First-principles data

orthorhombic La3P2Se in Immm, no. 71; r²SCAN; heat of formation -2.04 eV atom⁻¹
cubic In2MgCa in Fm-3m, no. 225; PBEsol; V/N 24.6 Å³/atom
trigonal Pd2Pt in P-3m1, no. 164, ε_biax = +3% in the (0001) plane; HSE12s (remark: without LO-TO splitting); ω_max(Γ) 192 cm-1
Hf4PtPd in P4/mmm, +1.2% uniaxial strain along [001]; PBEsol+DMFT; maximum PM-phase persistent d-shell moment 0.011 Bohr magnetons; max. instantaneous d moment 0.805 Bohr magnetons; mass enhancement factor 1.004